r2SCAN+rVV10 run on AuCoF6 (space group P-1, triclinic) finished: mean electron effective mass = 3.00 m_e
r2SCAN run on ordered FeSi1.75Ge0.25 (space group Imm2, orthorhombic) (remark: doubtful) finished: mean electron effective mass = 7.67 m_e